We ran N12 on Zr substituting for Ti in HfTiMn4 in F-43m (1 in 4) and found that its mean density of states in a window of roughly ±0.4 eV centred on EF is 1.234 states/eV per atom, its spin polarisation in the vicinity of the Fermi level is 22.16 %, its net spin magnetisation per cell is 10.71 μB and its maximum site-projected spin moment is 0.872 μB. When HfZrIr2Sn2 in Pmn21, no. 31 is calculated with SCAN, the mean density of states in a window of roughly ±0.4 eV centred on EF is 0.453 states/eV per atom. When TiRu3O8 in P2/m, no. 10 is calculated with PBEsol, the mean density of states in a window of roughly ±0.4 eV centred on EF is 0.653 states/eV per atom. When an isolated sheet of ZrMo2Se4Te2 is calculated with SCAN+rVV10, the mean density of states in a window of roughly ±0.4 eV centred on EF is 0.398 states/eV per atom. When Zr9Mo4O3 in P63/mmc, no. 194 is calculated with r²SCAN+D3(BJ)-ATM, the mean density of states in a window of roughly ±0.4 eV centred on EF is 0.637 states/eV per atom. When Sr2RuGa6 in P-3, no. 147 is calculated with AM05, the mean density of states in a window of roughly ±0.4 eV centred on EF is 0.445 states/eV per atom. We ran PBEsol on neutral interstitial calcium in CaRuPtSi2 in I-4m2, no. 119 (25-atom simulation cell) and found that its mean density of states in a window of roughly ±0.4 eV centred on EF is 0.346 states/eV per atom. We ran PBEsol on a neutral carbon interstitial defect in PtZn7 in Fm-3m, no. 225 (32-atom simulation cell) and found that its mean density of states in a window of roughly ±0.4 eV centred on EF is 0.285 states/eV per atom. We ran vdW-DF-C09 on a substitutional tin impurity at the indium site in BaCa2Mg2In2 in R-3m, no. 166 (1/8 substitution) and found that its mean density of states in a window of roughly ±0.4 eV centred on EF is 0.536 states/eV per atom. We ran HISS on neutral interstitial magnesium in Mg3Zr in P4/mmm, no. 123 (32-atom simulation cell) and found that its mean density of states in a window of roughly ±0.4 eV centred on EF is 0.430 states/eV per atom. We ran PBEsol on a neutral titanium antisite on the rhodium site in BaTiRhP2 in I-4m2, no. 119 (25-atom simulation cell) (remark: doubtful: the average over energy may be far from the value at the Fermi level itself, and can even change the other way) and found that its mean density of states in a window of roughly ±0.4 eV centred on EF is 0.492 states/eV per atom. When a neutral titanium antisite on the tantalum site (next to 12 Co, 2 Ta and 2 Ti) in TiTa2NbCo8 in Pmm2, no. 25 (24-atom simulation cell) is calculated with PBEsol, the mean density of states in a window of roughly ±0.4 eV centred on EF is 1.426 states/eV per atom, the spin polarisation in the vicinity of the Fermi level is -10.44 %, the net spin magnetisation per cell is 5.192 μB and the maximum site-projected spin moment is 0.367 μB.